DFT results

When BaRhSi (#129) is calculated with r2SCAN+rVV10, the electrons per atom (filled shells, Ba 5p) is 6.0, the band centre from the Fermi level (filled shells, Ba 5p) is -14.09 eV, the electrons per atom (filled shells, Rh 4d) is 8.4, the band centre from the Fermi level (filled shells, Rh 4d) is -3.26 eV, the electrons per atom (filled shells, Si 3p) is 3.1 and the band centre from the Fermi level (filled shells, Si 3p) is -3.07 eV.
When Nb3S3Ta6Te2 (#11) is calculated with r²SCAN, the electrons per atom (filled shells, Ta 5d) is 4.0, the band centre from the Fermi level (filled shells, Ta 5d) is -2.40 eV, the electrons per atom (filled shells, Nb 4d) is 4.4, the band centre from the Fermi level (filled shells, Nb 4d) is -3.01 eV, the electrons per atom (filled shells, Te 5s) is 1.8 and the band centre from the Fermi level (filled shells, Te 5s) is -12.22 eV.
We ran r2SCAN+rVV10 on SbSe6Te2 (#12) and found that its electrons per atom (filled shells, Sb 5s) is 1.8, its band centre from the Fermi level (filled shells, Sb 5s) is -9.07 eV, its electrons per atom (filled shells, Sb 5p) is 2.5, its electrons per atom (filled shells, Te 5s) is 2.0, its band centre from the Fermi level (filled shells, Te 5s) is -11.69 eV and its electrons per atom (filled shells, Te 5p) is 3.2.
We ran r²SCAN on CaIn9Ni2 (#191) and found that its electrons per atom (filled shells, Ni 3d) is 8.9, its band centre from the Fermi level (filled shells, Ni 3d) is -2.23 eV, its electrons per atom (filled shells, In 5s) is 1.2, its band centre from the Fermi level (filled shells, In 5s) is -5.71 eV, its electrons per atom (filled shells, In 5p) is 2.1 and its band centre from the Fermi level (filled shells, In 5p) is -3.72 eV.
We ran r²SCAN on Heusler AlNi2Zr and found that its electrons per atom (filled shells, Ni 3d) is 8.9, its band centre from the Fermi level (filled shells, Ni 3d) is -2.18 eV, its electrons per atom (filled shells, Zr 4d) is 3.2, its band centre from the Fermi level (filled shells, Zr 4d) is -2.93 eV, its electrons per atom (filled shells, Al 3p) is 2.6 and its band centre from the Fermi level (filled shells, Al 3p) is -3.28 eV.
When CuF6Nb (#148) is calculated with r²SCAN, the electrons per atom (filled shells, Cu 3d) is 9.7, the band centre from the valence band top (filled shells, Cu 3d) is -0.52 eV, the electrons per atom (filled shells, Nb 4d) is 2.3, the band centre from the valence band top (filled shells, Nb 4d) is -7.68 eV, the electrons per atom (filled shells, F 2p) is 5.5 and the band centre from the valence band top (filled shells, F 2p) is -6.57 eV.
When Ba2Ge2Sn (#65) is calculated with r²SCAN, the electrons per atom (filled shells, Ge 4s) is 1.5, the band centre from the Fermi level (filled shells, Ge 4s) is -8.26 eV, the electrons per atom (filled shells, Ge 4p) is 3.2 and the band centre from the Fermi level (filled shells, Ge 4p) is -2.53 eV.
We ran r2SCAN+rVV10 on HgS4SnSr (#40) and found that its electrons per atom (filled shells, Hg 5d) is 9.9, its band centre from the valence band top (filled shells, Hg 5d) is -6.06 eV, its electrons per atom (filled shells, Sn 5s) is 1.2, its band centre from the valence band top (filled shells, Sn 5s) is -8.30 eV, its electrons per atom (filled shells, Sn 5p) is 2.0 and its electrons per atom (filled shells, S 3p) is 4.9.